Computed values

HfCoSi (space group Pnma), (0 1 0) slab, 5.7 Å thick film by HSE06 => vacuum work function 4.38 eV
MnNiSn (space group P63/mmc), (11-20) surface, 6.5 Å film by PBEsol => vacuum work function 4.62 eV
HgSnBi2, (11-20) film, about 9 Å thick ({110} on the underlying cubic axes) by HISS => vacuum work function 4.50 eV
Sn2HgBi2 (space group P4/mbm), (1 0 0) slab, 12.9 Å thick film by PBEsol (remark: doubtful) => vacuum work function 4.07 eV
BaNiGa2 (space group R-3m), (10-10) slab, 6.0 Å thick film by WC => vacuum work function 2.73 eV
HfCuGeSi (space group P4/nmm), (100) surface, 11.1 Å film by TASK => vacuum work function 4.18 eV
Zr2CoGe (space group P2_1/m), (0 0 1) slab, 6.9 Å thick film by HSE06 => vacuum work function 2.92 eV
Pd3Ag2Sn (space group Cmmm), (010) surface, 6.1 Å film by HSE06 => vacuum work function 4.26 eV